Computed values

MgSi2YZn (Pmmm, No. 47); SCAN (remark: doubtful: the cell and its end members may not have kept one structure); energy of mixing from Mg2YSi2 and Zn2YSi2 in the P4/mmm structure: -23.53 meV/atom
RbRaF6 (Pm-3), -2% uniaxial strain along [001]; PET-MAD-S 1.6 (machine-learned potential); volume: 15.6 Å³/atom
CoHf4Mg (P4/mmm, No. 123); PBEsol+DMFT; largest lasting moment of a d shell in the paramagnet: 0.478 μB; largest instantaneous moment of a d shell: 1.502 μB; mass enhancement of the quasiparticles: 1.429
O2Sc (C2/m, No. 12); DFT (r2SCAN); mean distance from the Sc site to its 7 nearest neighbours: 2.170 Å
COSe (R3m, No. 160); optPBE-vdW; lowest optical phonon at the zone centre (negative if imaginary): 81.85 cm⁻¹
Br5ClHg4I2 (Fmm2, No. 42); PET-OMAD-S+D3(BJ) (machine-learned potential) (remark: doubtful: the cell and its end members may not have kept one structure); energy of mixing from Hg2Br3I and Hg2Cl3I in the Pmm2 structure: 1.337 meV/atom
MgSe (R3m, No. 160); HISS; calculated smallest direct gap: 4.095 eV; vs experiment: MgSe (zinc blende, F-43m): band gap = 4.05 eV (300 K)
Al5P4Sb (R3m), +0.5% biaxial strain in the (0001) plane; DFT (r2SCAN); lowest optical phonon at the zone centre (negative if imaginary): 53.73 cm⁻¹; mean lattice thermal conductivity at 300 K: 36.07 W/(m K); lattice thermal conductivity across the c axis at 300 K: 47.95 W/(m K); mean lattice thermal conductivity at 300 K with a single isotope of each element: 36.38 W/(m K)